Computed values

| crystal | theory | result |
|---|---|---|
| Au(001) on MoC(10−10) (tungsten carbide structure) | r2SCAN+rVV10 | separation work 2.70 J/m²; metal–substrate work of adhesion Wa (not exceeding 2σ_metal) 2.70 J/m²; Young's contact angle 20 °; equilibrium interface separation deq 1.95 Å |
| ErGa3 on InP(001) | r2SCAN | specific interfacial energy -0.01 J/m² |
| YGe3(010) [Cmcm]/BaPd(010) [Cmcm] | r2SCAN+rVV10 | ideal work of separation (W_sep) 1.63 J/m²; minimum atom–atom distance between film and substrate 2.43 Å; contact potential difference (CPD) 2.60 eV |
| calcium/diamond(111) Schottky contact | r2SCAN | specific interfacial energy 2.76 J/m² |